compound & case & method & sphere-integrated magnetic moment on the SiCl fragment after 9.83 fs [Bohr magnetons] & sphere-integrated magnetic moment on the SiCl fragment after 20.48 fs [Bohr magnetons] & sphere-integrated magnetic moment on the SiCl fragment after 34.36 fs [Bohr magnetons] & sphere-integrated magnetic moment on the SiCl fragment after 51.15 fs [Bohr magnetons] & sphere-integrated magnetic moment on the SiCl fragment after 69.59 fs [Bohr magnetons] & sphere-integrated magnetic moment on the SiCl fragment after 93.03 fs [Bohr magnetons] \\
\hline
clean Si(100)-p(2×2) buckled-dimer surface after addition of 3.4 Cl atoms per nm² & recoil ejection of SiCl from the surface, COM kick to SiCl along the outward normal, E$_{recoil}$ = 9.252 eV, 3 Si-Si bonds to slab, group's Si at depth 1.94 Å from topmost atom, A$_{cell}$ = 1.18 nm², T = 0 K, one run & r2SCAN molecular dynamics & 0.00 & 0.00 & 0.00 & 0.00 & 0.02 & 0.12 \\